Relaxed structures from a DFT study of Sb substituting for Si at the coincidence interface of Si-terminated NiSi2(111) with Ta-terminated WC-type TaN(0001)

They can include metastable forms and reference structures, such as a clean host or a free molecule. Learned potentials proposed many of the starting structures, and made any amorphous part.

A periodic cell (N36Ni35SbSi69Ta48), relaxed in r2SCAN with the first 45 atoms held:
189
Lattice="9.52 3.2978 0 -7.616 6.5957 0 0 0 26.9676" pbc="T T T"
Si 3.81 4.396 0.139
N -1.902 5.495 21.661
N 4.791 1.666 21.769
N 1.925 2.19 21.811
N -0.964 2.732 21.757
N 6.663 3.867 21.811
N 0.955 4.912 21.769
N -4.764 6.065 21.757
N -7.614 6.595 21.839
N 5.684 6.611 21.769
N 2.842 7.132 21.811
N 0.023 7.69 21.757
N 3.81 4.396 21.869
Ta -2.245 3.911 23.131
Ta -0.358 5.991 23.131
Ta -3.103 6.585 23.131
Ta 6.404 2.234 23.228
Ta 0.64 3.231 23.228
Ta 4.386 7.724 23.228
Ta -1.256 1.156 23.312
Ta -5.983 7.106 23.312
Ta 1.533 8.225 23.312
Ta 3.572 2.708 23.351
Ta 5.392 5.034 23.351
Ta 2.467 5.447 23.351
Si -1.953 3.098 25.421
Si 5.538 3.337 25.393
Si 2.029 3.43 25.393
Si 3.864 6.422 25.393
Si -7.614 6.595 25.382
Si -3.953 6.738 25.421
Si 0.2 6.65 25.421
Ni -1.902 5.495 25.767
Ni 0.037 2.178 26.053
Ni -5.744 5.476 26.053
Ni 0.002 8.833 26.053
Ni 3.757 2.24 26.371
Ni 5.704 5.428 26.371
Ni 1.97 5.52 26.371
Si -3.798 4.416 26.811
Si -0.019 4.393 26.811
Si -1.889 7.677 26.811
Si 1.878 1.098 26.934
Si 7.633 4.372 26.934
Si 1.92 7.719 26.934
Si -1.902 5.496 1.289
Si -0.001 2.193 1.434
Si -5.714 5.5 1.434
Si 0.007 8.793 1.434
Si 3.807 2.215 1.623
Si 1.923 5.489 1.623
Si 5.699 5.484 1.623
Ni -0.049 4.374 2.228
Ni -3.8 4.451 2.226
Ni -1.857 7.662 2.228
Ni 1.876 1.079 2.291
Ni 7.65 4.38 2.29
Ni 1.904 7.729 2.291
Ni 3.811 4.396 2.441
Si -1.929 3.299 3.04
Si -3.79 6.617 3.04
Si 0.014 6.57 3.041
Si 1.876 3.291 3.052
Si 5.736 3.274 3.051
Si -7.614 6.595 3.084
Si 3.821 6.625 3.051
Si 1.899 1.095 4.61
Si -3.803 4.44 4.575
Si -0.036 4.377 4.577
Si 7.626 4.392 4.61
Si -1.865 7.671 4.576
Si 1.907 7.703 4.611
Si 3.81 4.397 4.687
Ni -1.954 3.292 5.377
Ni 1.881 3.301 5.359
Ni 5.725 3.274 5.358
Ni -7.614 6.595 5.402
Ni -3.784 6.644 5.377
Ni 0.033 6.553 5.378
Ni 3.826 6.616 5.358
Si -0.019 2.218 6.121
Si -5.681 5.506 6.12
Si -0.004 8.765 6.122
Si 3.802 2.229 6.183
Si -1.902 5.496 6.17
Si 1.938 5.489 6.183
Si 5.693 5.473 6.184
Si -1.937 3.316 7.733
Si 1.897 3.33 7.699
Si 5.691 3.273 7.699
Si -7.614 6.595 7.694
Si -3.771 6.616 7.733
Si 0.003 6.555 7.733
Si 3.844 6.588 7.699
Ni 0.004 2.232 8.388
Ni -5.68 5.479 8.387
Ni -0.028 8.778 8.389
Ni 3.791 2.256 8.506
Ni -1.902 5.496 8.458
Ni 1.967 5.484 8.506
Ni 5.673 5.451 8.508
Si 1.908 1.075 9.155
Si 7.638 4.411 9.157
Si 1.885 7.705 9.154
Si -3.764 4.381 9.379
Si -0.005 4.441 9.377
Si -1.938 7.666 9.378
Si 3.809 4.396 9.491
Si 0.056 2.184 10.656
Si -5.747 5.453 10.657
Si -0.016 8.847 10.658
Si 3.779 2.224 10.889
Si 1.943 5.508 10.889
Si 5.704 5.456 10.89
Ni 1.852 1.028 11.383
Ni 7.702 4.384 11.385
Ni 1.872 7.775 11.382
Ni -4.072 4.249 11.687
Ni 0.259 4.239 11.683
Ni -1.896 7.995 11.685
Ni 3.807 4.397 11.949
Sb -1.902 5.495 12.144
Si -7.615 6.594 12.336
Si 1.982 3.048 12.454
Si 5.885 3.488 12.454
Si 3.553 6.652 12.455
Si -1.29 2.847 12.599
Si -4.502 6.289 12.598
Si 0.085 7.35 12.598
Ta 1.593 0.601 14.483
Ta 8.206 4.373 14.483
Ta 1.631 8.215 14.483
Ta 3.54 2.77 14.562
Ta 0.591 3.295 14.587
Ta -2.304 3.869 14.618
Ta -5.054 4.436 14.586
Ta 5.354 4.975 14.563
Ta 2.535 5.443 14.562
Ta -0.294 5.96 14.617
Ta -3.108 6.656 14.617
Ta -1.244 8.756 14.587
N 1.919 2.222 16.006
N -0.982 2.727 16.014
N 6.639 3.845 16.007
N 3.81 4.396 16.032
N -4.76 6.083 16.013
N -7.613 6.595 15.956
N 2.873 7.121 16.006
N 0.036 7.677 16.013
N 4.77 1.667 16.065
N 0.967 4.929 16.065
N -1.902 5.496 16.078
N 5.694 6.592 16.066
Ta 1.584 0.556 17.438
Ta 8.249 4.389 17.438
Ta 1.597 8.244 17.438
Ta 3.491 2.752 17.47
Ta 0.634 3.289 17.463
Ta -2.227 3.841 17.469
Ta -5.081 4.403 17.463
Ta 5.393 4.942 17.47
Ta 2.546 5.495 17.47
Ta -0.306 6.042 17.469
Ta -3.173 6.604 17.469
Ta -1.259 8.795 17.463
N 4.764 1.662 18.908
N 1.91 2.194 18.91
N -0.951 2.732 18.898
N 6.667 3.852 18.91
N 3.81 4.396 18.927
N 0.965 4.937 18.908
N -1.902 5.496 18.889
N -4.771 6.054 18.898
N -7.614 6.595 18.898
N 5.701 6.59 18.908
N 2.853 7.143 18.909
N 0.016 7.701 18.898
Ta -2.227 3.837 20.317
Ta -0.303 6.043 20.317
Ta -3.175 6.606 20.317
Ta 1.585 0.552 20.363
Ta 6.358 2.209 20.351
Ta 3.498 2.753 20.384
Ta 0.642 3.283 20.351
Ta 8.251 4.391 20.363
Ta 5.389 4.947 20.384
Ta 2.543 5.488 20.384
Ta 4.43 7.697 20.351
Ta 1.594 8.245 20.363

A periodic cell (N36Ni35SbSi69Ta48), relaxed in r2SCAN with the first 45 atoms held:
189
Lattice="9.52 3.2978 0 -7.616 6.5957 0 0 0 26.9676" pbc="T T T"
Si 3.81 4.396 0.139
N -1.902 5.495 21.661
N 4.791 1.666 21.769
N 1.925 2.19 21.811
N -0.964 2.732 21.757
N 6.663 3.867 21.811
N 0.955 4.912 21.769
N -4.764 6.065 21.757
N -7.614 6.595 21.839
N 5.684 6.611 21.769
N 2.842 7.132 21.811
N 0.023 7.69 21.757
N 3.81 4.396 21.869
Ta -2.245 3.911 23.131
Ta -0.358 5.991 23.131
Ta -3.103 6.585 23.131
Ta 6.404 2.234 23.228
Ta 0.64 3.231 23.228
Ta 4.386 7.724 23.228
Ta -1.256 1.156 23.312
Ta -5.983 7.106 23.312
Ta 1.533 8.225 23.312
Ta 3.572 2.708 23.351
Ta 5.392 5.034 23.351
Ta 2.467 5.447 23.351
Si -1.953 3.098 25.421
Si 5.538 3.337 25.393
Si 2.029 3.43 25.393
Si 3.864 6.422 25.393
Si -7.614 6.595 25.382
Si -3.953 6.738 25.421
Si 0.2 6.65 25.421
Ni -1.902 5.495 25.767
Ni 0.037 2.178 26.053
Ni -5.744 5.476 26.053
Ni 0.002 8.833 26.053
Ni 3.757 2.24 26.371
Ni 5.704 5.428 26.371
Ni 1.97 5.52 26.371
Si -3.798 4.416 26.811
Si -0.019 4.393 26.811
Si -1.889 7.677 26.811
Si 1.878 1.098 26.934
Si 7.633 4.372 26.934
Si 1.92 7.719 26.934
Si -1.883 5.484 1.289
Si 0.021 2.183 1.431
Si -5.69 5.487 1.432
Si 0.032 8.783 1.429
Si 3.831 2.201 1.621
Si 1.949 5.477 1.625
Si 5.726 5.464 1.622
Ni -3.774 4.428 2.221
Ni -0.021 4.361 2.226
Ni -1.829 7.651 2.22
Ni 1.9 1.065 2.289
Ni 7.683 4.362 2.29
Ni 1.932 7.72 2.293
Ni 3.839 4.378 2.442
Si -1.895 3.279 3.037
Si -3.759 6.598 3.022
Si 0.046 6.555 3.036
Si 1.905 3.272 3.055
Si 5.77 3.259 3.053
Si -7.579 6.579 3.098
Si 3.849 6.606 3.054
Si 1.954 1.065 4.608
Si 0.02 4.345 4.572
Si -3.753 4.399 4.567
Si 7.691 4.362 4.612
Si -1.807 7.646 4.566
Si 1.962 7.679 4.612
Si 3.868 4.36 4.687
Ni -3.72 6.603 5.34
Ni 5.792 3.248 5.363
Ni -1.894 3.258 5.373
Ni 1.94 3.265 5.368
Ni 0.09 6.524 5.367
Ni -7.547 6.568 5.433
Ni 3.874 6.577 5.367
Si 0.041 2.193 6.143
Si -5.603 5.472 6.116
Si 0.061 8.73 6.129
Si 3.87 2.181 6.158
Si 1.991 5.447 6.186
Si 5.756 5.445 6.181
Si -1.84 5.459 6.154
Si 5.797 3.238 7.697
Si -1.849 3.261 7.723
Si 1.975 3.267 7.711
Si 0.099 6.501 7.706
Si 3.906 6.533 7.702
Si -7.52 6.553 7.725
Si -3.683 6.555 7.693
Ni 0.077 2.205 8.427
Ni -5.558 5.414 8.382
Ni -1.806 5.431 8.448
Ni 0.075 8.724 8.411
Ni 3.9 2.18 8.453
Ni 2.015 5.423 8.53
Ni 5.762 5.432 8.514
Si 1.995 7.664 9.127
Si 1.952 1.012 9.15
Si 7.718 4.346 9.15
Si -1.732 7.548 9.294
Si -3.623 4.347 9.406
Si 0.038 4.406 9.423
Si 3.897 4.36 9.377
Si -5.588 5.361 10.645
Si 0.108 2.192 10.736
Si 0.058 8.691 10.778
Si 2.042 5.385 10.891
Si 5.769 5.384 10.881
Sb 4.038 2.003 11.028
Ni 2.052 7.704 11.342
Ni 1.848 0.915 11.426
Ni 7.77 4.313 11.366
Ni -3.736 4.169 11.767
Ni 0.17 4.36 11.8
Ni 3.886 4.369 11.978
Ni -1.568 7.704 12.218
Si -1.612 2.972 12.388
Si 3.747 6.604 12.429
Si 0.443 6.691 12.35
Si 1.92 9.814 12.35
Si 1.931 3.032 12.496
Si 6.057 3.468 12.544
Si -1.939 5.463 12.452
Si -4.433 6.152 12.615
Ta 8.185 4.386 14.435
Ta 1.588 0.6 14.456
Ta 1.617 8.197 14.463
Ta 3.516 2.786 14.579
Ta 0.555 3.325 14.587
Ta -2.308 3.856 14.629
Ta -5.06 4.43 14.612
Ta 5.334 4.977 14.574
Ta 2.532 5.458 14.55
Ta -0.325 6.013 14.595
Ta -3.115 6.657 14.631
Ta -1.251 8.755 14.644
N 9.513 3.301 15.931
N 1.896 2.228 15.99
N -0.998 2.733 16.017
N 6.64 3.856 16.005
N 3.795 4.407 16.04
N 0.951 4.94 16.049
N -4.773 6.086 16.024
N 2.857 7.133 16.003
N 0.027 7.682 16.037
N 4.762 1.679 16.078
N -1.92 5.496 16.073
N 5.686 6.593 16.076
Ta 1.573 0.561 17.431
Ta 8.243 4.394 17.43
Ta 1.589 8.251 17.435
Ta 6.35 2.206 17.479
Ta 3.479 2.757 17.474
Ta 0.623 3.294 17.458
Ta -2.234 3.845 17.473
Ta -5.091 4.408 17.468
Ta 5.386 4.948 17.476
Ta 2.532 5.5 17.468
Ta -0.318 6.048 17.467
Ta -3.184 6.61 17.475
N -0.004 0.003 18.894
N 4.756 1.666 18.912
N 1.901 2.197 18.908
N -0.956 2.735 18.896
N 6.664 3.858 18.911
N 3.802 4.4 18.927
N 0.957 4.94 18.904
N -1.908 5.499 18.89
N -4.779 6.057 18.898
N 5.694 6.593 18.911
N 2.845 7.147 18.909
N 0.011 7.703 18.9
Ta -2.23 3.839 20.319
Ta -0.306 6.045 20.317
Ta -3.179 6.608 20.32
Ta 1.581 0.554 20.362
Ta 6.355 2.211 20.355
Ta 3.493 2.756 20.386
Ta 0.638 3.285 20.35
Ta 8.248 4.393 20.362
Ta 5.385 4.949 20.386
Ta 2.539 5.49 20.384
Ta 4.426 7.698 20.353
Ta 1.591 8.247 20.363

A periodic cell (N36Ni35SbSi69Ta48), relaxed in r2SCAN with the first 45 atoms held:
189
Lattice="9.52 3.2978 0 -7.616 6.5957 0 0 0 26.9676" pbc="T T T"
Si 3.81 4.396 0.139
N -1.902 5.495 21.661
N 4.791 1.666 21.769
N 1.925 2.19 21.811
N -0.964 2.732 21.757
N 6.663 3.867 21.811
N 0.955 4.912 21.769
N -4.764 6.065 21.757
N -7.614 6.595 21.839
N 5.684 6.611 21.769
N 2.842 7.132 21.811
N 0.023 7.69 21.757
N 3.81 4.396 21.869
Ta -2.245 3.911 23.131
Ta -0.358 5.991 23.131
Ta -3.103 6.585 23.131
Ta 6.404 2.234 23.228
Ta 0.64 3.231 23.228
Ta 4.386 7.724 23.228
Ta -1.256 1.156 23.312
Ta -5.983 7.106 23.312
Ta 1.533 8.225 23.312
Ta 3.572 2.708 23.351
Ta 5.392 5.034 23.351
Ta 2.467 5.447 23.351
Si -1.953 3.098 25.421
Si 5.538 3.337 25.393
Si 2.029 3.43 25.393
Si 3.864 6.422 25.393
Si -7.614 6.595 25.382
Si -3.953 6.738 25.421
Si 0.2 6.65 25.421
Ni -1.902 5.495 25.767
Ni 0.037 2.178 26.053
Ni -5.744 5.476 26.053
Ni 0.002 8.833 26.053
Ni 3.757 2.24 26.371
Ni 5.704 5.428 26.371
Ni 1.97 5.52 26.371
Si -3.798 4.416 26.811
Si -0.019 4.393 26.811
Si -1.889 7.677 26.811
Si 1.878 1.098 26.934
Si 7.633 4.372 26.934
Si 1.92 7.719 26.934
Si -1.903 5.496 1.29
Si -0.001 2.192 1.431
Si -5.715 5.5 1.431
Si 0.007 8.794 1.43
Si 3.804 2.215 1.623
Si 1.923 5.491 1.623
Si 5.7 5.482 1.622
Ni -3.803 4.45 2.224
Ni -0.047 4.372 2.226
Ni -1.857 7.665 2.226
Ni 1.871 1.077 2.292
Ni 7.654 4.378 2.291
Ni 1.904 7.734 2.292
Ni 3.81 4.396 2.438
Si -1.93 3.299 3.034
Si -3.79 6.619 3.033
Si 0.015 6.57 3.035
Si 1.878 3.288 3.055
Si 5.737 3.277 3.054
Si -7.614 6.595 3.101
Si 3.817 6.625 3.054
Si 1.897 1.091 4.612
Si -3.811 4.441 4.569
Si -0.032 4.37 4.571
Si 7.63 4.393 4.612
Si -1.861 7.678 4.57
Si 1.904 7.707 4.613
Si 3.81 4.397 4.683
Ni 0.001 0 5.438
Ni -1.962 3.296 5.364
Ni 1.89 3.292 5.366
Ni 5.728 3.286 5.365
Ni 0.034 6.545 5.365
Ni -3.777 6.648 5.363
Ni 3.814 6.613 5.365
Si -0.025 2.232 6.121
Si -5.667 5.505 6.119
Si -0.012 8.754 6.122
Si 3.813 2.227 6.186
Si -1.902 5.496 6.16
Si 1.93 5.48 6.186
Si 5.688 5.484 6.187
Si 0.002 0 7.725
Si -1.944 3.322 7.71
Si 1.906 3.314 7.703
Si 5.7 3.29 7.703
Si 0.003 6.547 7.711
Si -3.763 6.62 7.709
Si 3.825 6.588 7.703
Ni -0.013 2.269 8.392
Ni -5.641 5.476 8.391
Ni -0.051 8.746 8.394
Ni 3.826 2.246 8.525
Ni -1.902 5.497 8.455
Ni 1.94 5.459 8.526
Ni 5.665 5.486 8.527
Si 1.894 1.092 9.095
Si 7.631 4.391 9.096
Si 1.906 7.71 9.094
Si -3.7 4.399 9.417
Si 3.81 4.397 9.434
Si -0.053 4.488 9.416
Si -1.955 7.602 9.418
Si 0.006 2.318 10.68
Si -5.609 5.431 10.679
Si -0.107 8.737 10.681
Si 3.844 2.245 10.901
Si 1.929 5.441 10.9
Si 5.654 5.502 10.901
Ni 1.894 1.129 11.296
Ni 7.596 4.371 11.297
Ni 1.936 7.688 11.295
Ni -3.836 4.315 11.815
Ni 0.085 4.411 11.814
Ni -1.959 7.758 11.817
Ni 3.808 4.397 11.906
Sb -7.615 6.594 12.346
Si -1.725 2.994 12.37
Si 1.937 3.144 12.429
Si 5.828 3.401 12.43
Si -4.16 6.591 12.371
Si 3.66 6.644 12.429
Si 0.174 6.902 12.37
Si -1.902 5.495 12.463
Ta 1.645 0.601 14.496
Ta 8.179 4.418 14.496
Ta 1.604 8.169 14.496
Ta 3.536 2.782 14.556
Ta 0.587 3.305 14.583
Ta -2.294 3.864 14.624
Ta -5.044 4.435 14.582
Ta 5.345 4.967 14.557
Ta 2.547 5.44 14.557
Ta -0.295 5.971 14.624
Ta -3.118 6.65 14.623
Ta -1.251 8.747 14.583
N 1.915 2.223 15.998
N -0.985 2.729 16.029
N 6.64 3.841 15.998
N 3.81 4.396 16.033
N -4.756 6.084 16.029
N -7.614 6.595 15.951
N 2.876 7.124 15.998
N 0.035 7.673 16.028
N 4.775 1.67 16.058
N 0.967 4.923 16.059
N -1.902 5.496 16.078
N 5.688 6.595 16.059
Ta 1.582 0.556 17.439
Ta 8.249 4.387 17.439
Ta 1.598 8.246 17.439
Ta 3.492 2.751 17.469
Ta 0.633 3.288 17.463
Ta -2.227 3.841 17.473
Ta -5.082 4.404 17.463
Ta 5.393 4.943 17.469
Ta 2.544 5.494 17.469
Ta -0.307 6.041 17.473
Ta -3.172 6.604 17.473
Ta -1.258 8.795 17.463
N 4.765 1.663 18.906
N 1.909 2.194 18.908
N -0.95 2.732 18.898
N 6.668 3.852 18.908
N 3.81 4.396 18.924
N 0.965 4.936 18.906
N -1.902 5.495 18.891
N -4.771 6.053 18.898
N -7.614 6.595 18.898
N 5.699 6.59 18.906
N 2.852 7.144 18.908
N 0.015 7.702 18.898
Ta -2.228 3.837 20.319
Ta -0.303 6.043 20.319
Ta -3.175 6.607 20.319
Ta 1.585 0.553 20.364
Ta 6.358 2.209 20.352
Ta 3.498 2.754 20.384
Ta 0.642 3.283 20.352
Ta 8.251 4.391 20.364
Ta 5.389 4.947 20.384
Ta 2.544 5.488 20.384
Ta 4.43 7.697 20.352
Ta 1.594 8.245 20.364

A periodic cell (N36Ni35SbSi69Ta48), relaxed in r2SCAN with the first 45 atoms held:
189
Lattice="9.52 3.2978 0 -7.616 6.5957 0 0 0 26.9676" pbc="T T T"
Si 3.81 4.396 0.139
N -1.902 5.495 21.661
N 4.791 1.666 21.769
N 1.925 2.19 21.811
N -0.964 2.732 21.757
N 6.663 3.867 21.811
N 0.955 4.912 21.769
N -4.764 6.065 21.757
N -7.614 6.595 21.839
N 5.684 6.611 21.769
N 2.842 7.132 21.811
N 0.023 7.69 21.757
N 3.81 4.396 21.869
Ta -2.245 3.911 23.131
Ta -0.358 5.991 23.131
Ta -3.103 6.585 23.131
Ta 6.404 2.234 23.228
Ta 0.64 3.231 23.228
Ta 4.386 7.724 23.228
Ta -1.256 1.156 23.312
Ta -5.983 7.106 23.312
Ta 1.533 8.225 23.312
Ta 3.572 2.708 23.351
Ta 5.392 5.034 23.351
Ta 2.467 5.447 23.351
Si -1.953 3.098 25.421
Si 5.538 3.337 25.393
Si 2.029 3.43 25.393
Si 3.864 6.422 25.393
Si -7.614 6.595 25.382
Si -3.953 6.738 25.421
Si 0.2 6.65 25.421
Ni -1.902 5.495 25.767
Ni 0.037 2.178 26.053
Ni -5.744 5.476 26.053
Ni 0.002 8.833 26.053
Ni 3.757 2.24 26.371
Ni 5.704 5.428 26.371
Ni 1.97 5.52 26.371
Si -3.798 4.416 26.811
Si -0.019 4.393 26.811
Si -1.889 7.677 26.811
Si 1.878 1.098 26.934
Si 7.633 4.372 26.934
Si 1.92 7.719 26.934
Si -1.903 5.491 1.289
Si -0.001 2.188 1.431
Si -5.716 5.494 1.431
Si 0.007 8.787 1.43
Si 3.802 2.208 1.622
Si 1.925 5.483 1.622
Si 5.701 5.472 1.622
Ni -3.803 4.44 2.215
Ni -0.045 4.369 2.224
Ni -1.86 7.658 2.224
Ni 1.868 1.071 2.292
Ni 7.656 4.368 2.291
Ni 1.904 7.724 2.293
Ni 3.812 4.386 2.442
Si -1.929 3.291 3.024
Si -3.794 6.606 3.025
Si 0.012 6.565 3.034
Si 3.819 6.617 3.05
Si 1.876 3.281 3.053
Si 5.739 3.266 3.053
Si 1.906 9.88 3.102
Si 1.89 1.075 4.612
Si -3.811 4.421 4.559
Si -0.032 4.364 4.568
Si 7.634 4.375 4.61
Si -1.869 7.663 4.569
Si 1.903 7.687 4.613
Si 3.812 4.378 4.686
Ni -1.955 3.282 5.346
Ni -3.79 6.621 5.349
Ni 1.884 3.28 5.364
Ni 5.734 3.267 5.366
Ni 0.023 6.54 5.366
Ni 3.82 6.596 5.36
Ni 1.905 9.866 5.439
Si -0.03 2.208 6.107
Si -5.67 5.481 6.134
Si -0.011 8.74 6.146
Si 3.812 2.202 6.159
Si -1.91 5.479 6.15
Si 1.927 5.473 6.165
Si 5.698 5.469 6.173
Si -1.939 3.302 7.694
Si 1.898 3.299 7.698
Si 5.707 3.263 7.703
Si -0.007 6.535 7.713
Si -3.776 6.584 7.697
Si 3.838 6.566 7.7
Si 1.903 9.856 7.728
Ni -0.019 2.229 8.37
Ni -5.651 5.437 8.417
Ni -1.915 5.472 8.442
Ni -0.049 8.731 8.437
Ni 3.819 2.211 8.474
Ni 1.938 5.461 8.485
Ni 5.693 5.463 8.504
Si 1.893 1.062 9.09
Si 7.627 4.365 9.144
Si 1.902 7.69 9.15
Si -3.714 4.378 9.429
Si -0.051 4.435 9.351
Si 3.819 4.38 9.368
Si -1.921 7.578 9.409
Si -0.034 2.164 10.636
Si -5.655 5.38 10.728
Si -0.066 8.758 10.75
Si 3.881 2.139 10.786
Si 1.917 5.541 10.819
Si 5.748 5.481 10.861
Ni 1.83 0.968 11.29
Ni 7.683 4.324 11.376
Ni 1.908 7.773 11.377
Ni 0.012 4.465 11.659
Ni 3.894 4.45 11.731
Ni -3.842 4.264 11.829
Ni -1.969 7.752 11.818
Si 1.906 9.875 12.33
Si -1.714 2.996 12.353
Sb 1.934 3.113 12.426
Si 5.861 3.403 12.431
Si -4.169 6.533 12.366
Si 3.614 6.65 12.448
Si 0.158 6.889 12.368
Si -1.914 5.483 12.469
Ta 1.612 0.599 14.435
Ta 8.197 4.389 14.418
Ta 1.621 8.197 14.426
Ta 3.565 2.78 14.63
Ta -2.295 3.859 14.619
Ta -5.038 4.438 14.584
Ta 5.343 4.967 14.554
Ta 2.551 5.45 14.6
Ta -0.292 5.983 14.632
Ta -3.126 6.651 14.621
Ta -1.252 8.744 14.585
Ta 0.553 3.324 14.658
N 0.002 0.001 15.911
N 1.909 2.219 16.014
N -0.992 2.729 16.035
N 6.649 3.842 15.983
N -4.761 6.086 16.016
N 2.875 7.137 15.993
N 0.036 7.678 16.02
N 4.775 1.669 16.074
N 3.817 4.407 16.064
N 0.972 4.94 16.085
N -1.905 5.498 16.077
N 5.69 6.594 16.06
Ta 1.581 0.557 17.427
Ta 8.249 4.387 17.424
Ta 1.598 8.25 17.423
Ta 3.492 2.752 17.487
Ta 0.632 3.289 17.479
Ta -2.228 3.843 17.473
Ta -5.082 4.408 17.46
Ta 5.398 4.946 17.472
Ta 2.546 5.5 17.483
Ta -0.309 6.048 17.476
Ta -3.174 6.604 17.472
Ta -1.254 8.797 17.462
N 0.001 0.001 18.89
N 4.766 1.663 18.911
N 1.908 2.191 18.914
N -0.953 2.731 18.899
N 6.671 3.853 18.906
N 3.812 4.399 18.932
N 0.965 4.94 18.915
N -1.903 5.497 18.892
N -4.773 6.055 18.895
N 5.7 6.591 18.907
N 2.852 7.15 18.908
N 0.017 7.705 18.896
Ta -2.228 3.838 20.319
Ta -0.303 6.045 20.32
Ta -3.176 6.607 20.319
Ta 1.584 0.552 20.362
Ta 6.359 2.21 20.351
Ta 3.498 2.754 20.389
Ta 0.641 3.283 20.356
Ta 8.251 4.391 20.36
Ta 5.39 4.948 20.385
Ta 2.544 5.49 20.388
Ta 4.43 7.698 20.351
Ta 1.594 8.247 20.36
